PET-OMat-S (machine-learned potential) predicts that Ge5Pb2Si3 [R3m] (remark: without LO-TO splitting) has a highest optical phonon frequency at Γ of 363 cm^-1. PET-OMat-S (machine-learned potential) predicts that HfMoPtTi [P4mm] (remark: without LO-TO splitting) has a highest optical phonon frequency at Γ of 264 cm^-1. HISS+SOC predicts that BaNb2O6 [C2/m] (-2.4% uniaxial strain along [001]) (remark: without LO-TO splitting) has a highest optical phonon frequency at Γ of 908 cm^-1. HSE06 gives PdSi2 [Pnnm] (remark: without LO-TO splitting) a highest optical phonon frequency at Γ of 447 cm^-1.